{"compound": "cadmium(II) selenide", "space_group": "R3m", "system": "neutral cadmium monovacancy (V_Cd) (site 1 of 3), 42-site supercell, μ_Cd at the Cd-rich limit", "method": "PET-MAD-S 1.6+D3(BJ) (machine-learned potential)", "energy of formation [eV]": 3.38}
{"compound": "(001)-oriented Mg4YPt2 surface", "space_group": "P42/mnm", "system": "t_film = 11.1 Å", "method": "r2SCAN+D3(BJ)-ATM", "remark": "doubtful: it includes the strain energy of another functional's geometry", "surface formation energy [J m-2]": 1.30}